First-principles data

Compound	System	Method	Remark	Δγ_GB (specific resistance change from the clean GB) [fΩ m²]	Specific resistance (resistance × area) [fΩ m²]	Electron reflection coefficient R (mean) [%]	Landauer conductance per unit area [×10¹⁵ S/m²]
Sn impurity at the hcp Ru (112̄1)[11̄00] symmetric tilt GB	substituting for Ru, 1.19 solute atoms per nm²	PBEsol + Landauer transport	the same calculation in r2SCAN missed its lab check on pure metals' clean boundaries; may not be converged	0.117	0.515	44.5	0.8651
Mn at the Σ7 (111) twist grain boundary in fcc Cu	substituting for Cu, 0.86 solute atoms per nm²	LDA + Landauer transport	the same calculation in r2SCAN missed its lab check on pure metals' clean boundaries; the solute changed the boundary's structure; the functionals differ widely on the added resistance; what a magnetic solute adds depends strongly on the functional; may not be converged	0.027	0.131	12.7	0.9742